Simulation summary

When ordered Sn$_{0.25}$Ge$_{0.75}$O$_{2}$ (space group Cmmm) is calculated with PBEsol, the orientationally averaged effective hole mass (harmonic average) is 1.408 mₑ.

When the cadmium antimonide CdSb (space group Pmmm) is calculated with r²SCAN (remark: doubtful: it includes the strain energy of another functional's geometry), the structural energy difference relative to the Pbca form is 239.3 meV/atom.

When Cd$_{3}$Hg$_{3}$S$_{4}$Se$_{2}$ (space group Cm) (-1.6% uniaxial strain parallel to [100]) is calculated with SevenNet-0 (machine-learned potential), the strain-induced change in total energy is 0.837 meV/atom and the uniaxial stress (tension positive) is -0.591 GPa.

We ran PBE on Sr2Pd2In (space group C2/c) (+1.6% uniaxial strain along [001]) and found that its calculated band gap E$_{g}$ is 0.00 eV.

We ran PBE+D3(BJ) on BiSb$_{3}$Se$_{3}$Te$_{3}$ (space group R3m) and found that its lattice parameter a is 4.176 Å, its lattice parameter c is 57.94 Å, its crystallographic density D$_{x}$ is 6.798 g/cm^3 and its average nearest-neighbor distance is 2.951 Å.

We ran SevenNet-0 (machine-learned potential) on the zirconium tungsten carbide ZrWC$_{2}$ (space group P-6m2) (-1.2% uniaxial strain parallel to [1-100]) and found that its mean atomic volume is 11.8 Å³/atom.

We ran SevenNet-0 (machine-learned potential) on TaNbAsP (space group Imm2) ((100) plane strained biaxially by +1%) and found that its mean atomic volume is 17.2 Å³/atom.

We ran MACE-MPA-0+D3(BJ) (machine-learned potential) on LaLuO3 (space group C2/m) and found that its softest optical mode frequency at q = 0 (negative if unstable) is -95.50 cm-1.

When TaMoSTe3 (space group P3m1) is calculated with r²SCAN+rVV10, the density of states within about 0.2 eV of the Fermi energy is 0.572 states/eV per atom.

We ran LDA on the rubidium nickel telluride Rb$_{2}$NiTe$_{2}$ (space group Immm) (+1.5% shear deformation between [100] and [010]) and found that its softest optical mode frequency at q = 0 (negative if unstable) is 43.75 cm-1.

When CaCdO2 (space group P4/mmm) is calculated with RPBE, the mean atomic volume is 15.5 Å³/atom.

When Co$_{2}$PBr (space group R3m) is calculated with PBE, the crystallographic density D$_{x}$ is 5.297 g/cm^3, the average nearest-neighbor distance is 2.214 Å, the lattice parameter a is 3.637 Å, the lattice parameter c is 18.78 Å and the mean distance between the Co site and its first-shell neighbors is 2.202 Å.